We ran SCAN+rVV10 on a Mn substitutional on Ni (MnNi) in Ba3NiO4 (space group R-3c, No. 167) (on 1 of 4 sublattice sites) and found that its calculated widest gap near the Fermi level is 0.908 eV and its calculated gap between filled and empty levels is 0.908 eV.
When the (010) surface of Ru2Co2NiAl5 (space group Amm2) (6.1 Å film) is calculated with DFT (PBEsol), the surface energy is 2.45 J/m2.
We ran mBEEF on the (100) surface of HfTiTa2Ge2 (space group I4mm) (3.8 Å film) and found that its density of states within about 0.2 eV of the Fermi level is 1.257 states/eV per atom.
We ran HISS on the (100) surface of Au3Ag2In (space group Pmmn) (7.2 Å film) (remark: doubtful) and found that its density of states within about 0.2 eV of the Fermi level is 0.257 states/eV per atom.
We ran DFT (PBEsol) on a Bi substitutional on Nb (BiNb) in NbSe4 (space group C2/c, No. 15) (on 1 of 6 sublattice sites) and found that its density of states within about 0.4 eV of the Fermi level is 0.281 states/eV per atom.
We ran r2SCAN meta-GGA on the (100) surface of AgCu9 (space group Cmmm) (3.6 Å film) and found that its work function is 4.64 eV.
We ran HISS on a Zn substitutional on Ga (ZnGa) in La2Ni2Ga (space group C2/c, No. 15) (on 1 of 6 sublattice sites) and found that its density of states within about 0.4 eV of the Fermi level is 0.495 states/eV per atom.
We ran SevenNet-l3i5 (machine-learned potential) on Fe3Co3Ni (space group R3m, No. 160) and found that its volume is 11.0 Å³/atom.
When the (100) surface of Ag2InBS4 (space group I-4) (5.5 Å film) is calculated with HSE06 hybrid DFT, the calculated smallest direct gap is 2.129 eV.
We ran vdW-DF-cx on a Ta substitutional on Ti (Ta_Ti) (site 2 of 2) in Ti3VC3 (space group Cmcm, No. 63) (on 1 of 12 sublattice sites) and found that its density of states within about 0.4 eV of the Fermi level is 0.446 states/eV per atom.
We ran HSE06+D3(BJ) on a two-dimensional structure of ordered PtS0.5Te1.5 (space group C2/m, No. 12) (1L nanosheet) and found that its ionization energy is 4.99 eV.
We ran DFT (PBEsol) on Rh4Ni5(100) (space group I4/mmm, No. 139) (11.6 Å thick layer) and found that its surface energy is 2.81 J/m2.
We ran rSCAN on Ca5As3 (space group P63/mcm) and found that its density of states within about 0.4 eV of the Fermi level is 0.237 states/eV per atom.
We ran DFT (PBEsol) on a two-dimensional structure of AsSeCl and found that its ionization energy is 5.83 eV.
When a neutral Pt-on-Te antisite (PtTe) in Ti6PtTe2 (space group P-62m, No. 189) (supercell of 27 atoms) is calculated with HSE06 hybrid DFT, the density of states within about 0.4 eV of the Fermi level is 0.586 states/eV per atom.
When Sn substituting for In (site 1 of 7) in a sheet of In7GaSe5S3 (1 in 14) is calculated with r2SCAN meta-GGA, the lattice constant a is 3.967 Å, the lattice constant b is 13.64 Å, the height between the outermost atoms is 5.487 Å, the mean distance from the doped site to its 4 nearest neighbours is 2.703 Å and the change in area per atom is 0.487 %.
When a neutral Hf interstitial in Hf2Ta2C3 (space group P-1) (35-atom cell) is calculated with r2SCAN meta-GGA, the largest shift of a host atom is 0.482 Å.
We ran WC on ordered IrBiTe0.5S0.5 (space group P21, No. 4) (remark: doubtful: it includes the strain energy of another functional's geometry) and found that its energy of formation is -0.20 eV/atom.
When Cs2HgF4(001) (space group I4/mmm, No. 139) (21.4 Å thick layer) is calculated with r2SCAN meta-GGA, the surface energy is 0.15 J/m2.
We ran HSEsol on Rh2PdSb (space group I4/mmm, No. 139) and found that its density of states within about 0.4 eV of the Fermi level is 0.640 states/eV per atom.
When a two-dimensional structure of Bi2Sb4SeTe8 (space group C2/m, No. 12) (1L nanosheet) is calculated with SG4, the ionization energy is 4.89 eV.
When La3Y3PSb5 (space group P1) is calculated with r2SCAN meta-GGA, the density is 5.851 g/cm³, the mean distance to the nearest neighbour is 3.055 Å, the lattice constant a is 7.717 Å, the lattice constant b is 7.717 Å, the lattice constant c is 7.718 Å and the mean distance from La to its 6 nearest neighbours is 3.196 Å.
When the (101) surface of scheelite SrWO4 (space group I41/a) (14.8 Å film) is calculated with vdW-DF-C09 (remark: doubtful: it includes the strain energy of another functional's geometry), the surface energy is 0.84 J/m2.
We ran r2SCAN meta-GGA on face-centered cubic Zr and found that its density of states within about 0.2 eV of the Fermi level is 1.416 states/eV per atom and its mean Fermi velocity is 4.963 10⁵ m/s.
We ran HSE06 hybrid DFT on Ti5In(10-10) (space group P-62m, No. 189) (13.1 Å thick layer) and found that its density of states within about 0.2 eV of the Fermi level is 0.728 states/eV per atom.
We ran DFT (PBEsol) on a neutral Cl-on-Mn antisite (ClMn) in Tl2MnCl2Br4 (space group I4/mmm, No. 139) (36-atom supercell, elemental reference states) (remark: doubtful: the cell's symmetry or starting geometry may have kept it from a lower structure) and found that its defect formation energy is 5.72 eV.
When NiSiP2(11-20) (space group P3m1, No. 156) (3.4 Å thick layer) is calculated with r2SCAN meta-GGA, the calculated band gap is 0.00 eV.
We ran HSE06 hybrid DFT on CuCdAlS3 (space group Cm, No. 8) and found that its calculated smallest direct gap is 1.941 eV.
We ran r2SCAN+rVV10 on a Pb substitutional on In (PbIn) in Zr2InSn (space group P4/mmm, No. 123) (on 1 of 8 sublattice sites) and found that its substitution energy is 0.56 eV.
When RbAuS2 (space group Cmcm, No. 63) is calculated with DFT (PBEsol), the energy of formation is -0.59 eV/atom.
We ran HSE06 hybrid DFT on a Bi substitutional on In (BiIn) in L12 Ni3In (on 1 of 8 sublattice sites) and found that its density of states within about 0.4 eV of the Fermi level is 0.263 states/eV per atom, its spin polarisation near the Fermi level is -6.46 %, its net spin moment of the cell is 11.39 μB and its largest spin moment on one atom is 0.605 μB.
When a neutral Cu-on-W antisite (CuW) (site 2 of 3) in W4IrCuAl10 (space group P4/mmm, No. 123) (supercell of 32 atoms) is calculated with DFT-LDA, the density of states within about 0.4 eV of the Fermi level is 0.383 states/eV per atom.